At the PBEsol+DMFT level, cubic CrFe3 (Pm-3n) shows a largest lasting magnetic moment of any d shell in the paramagnetic regime of 1.518 μ_B, a largest instantaneous d-electron local moment of 2.306 μ_B and a m*/m_band of 3.788.

At the PBEsol+DMFT level, rhombohedral Li3CrO3H3 (R3) (fixed Li3MoO3H3 cell) shows a largest lasting magnetic moment of any d shell in the paramagnetic regime of 0.000 μ_B and a largest instantaneous d-electron local moment of 1.680 μ_B.

According to PBEsol+DMFT, C40 TiSi2 (P6222) has a largest lasting magnetic moment of any d shell in the paramagnetic regime of 0.081 μ_B, a largest instantaneous d-electron local moment of 1.634 μ_B and a m*/m_band of 1.094.

At the PBEsol+DMFT level, tetragonal KCo2S2 (I4/mmm) shows a largest lasting magnetic moment of any d shell in the paramagnetic regime of 1.398 μ_B, a largest instantaneous d-electron local moment of 1.854 μ_B and a m*/m_band of 3.146.

According to PBEsol+DMFT, tetragonal Mo4AlSn (I422) has a largest lasting magnetic moment of any d shell in the paramagnetic regime of 0.155 μ_B, a largest instantaneous d-electron local moment of 1.791 μ_B and a m*/m_band of 1.151.

At the PBEsol+DMFT level, HfMnIr2Co2Al2 (P-4m2) shows a largest lasting magnetic moment of any d shell in the paramagnetic regime of 3.452 μ_B and a largest instantaneous d-electron local moment of 3.633 μ_B.

According to PBEsol+DMFT, HfMnAu6 (C2/m) (+3.6% uniaxial strain along [010]) has a largest lasting magnetic moment of any d shell in the paramagnetic regime of 3.882 μ_B and a largest instantaneous d-electron local moment of 3.962 μ_B.

According to PBEsol+DMFT, TiCo2P2 (I4/mmm) has a largest lasting magnetic moment of any d shell in the paramagnetic regime of 0.225 μ_B, a largest instantaneous d-electron local moment of 1.637 μ_B and a m*/m_band of 1.399.

At the PBEsol+DMFT level, 1T-VSe2 (under 1 GPa pressure) shows a largest lasting magnetic moment of any d shell in the paramagnetic regime of 0.621 μ_B, a largest instantaneous d-electron local moment of 1.940 μ_B and a m*/m_band of 1.610.

At the PBEsol+DMFT level, tetragonal MoPd4 (I4/m) ((001)-plane biaxial strain: +1%) shows a largest lasting magnetic moment of any d shell in the paramagnetic regime of 0.361 μ_B, a largest instantaneous d-electron local moment of 1.904 μ_B and a m*/m_band of 1.227.

At the PBEsol+DMFT level, orthorhombic Mo2Ag3Co3 (Amm2) (uniaxially strained by -1.5% along [010]) shows a largest lasting magnetic moment of any d shell in the paramagnetic regime of 0.352 μ_B, a largest instantaneous d-electron local moment of 1.874 μ_B and a m*/m_band of 1.432.

According to PBEsol+DMFT, tetragonal VNi2Si2 (I4/mmm) has a largest lasting magnetic moment of any d shell in the paramagnetic regime of 0.733 μ_B, a largest instantaneous d-electron local moment of 2.045 μ_B and a m*/m_band of 1.635.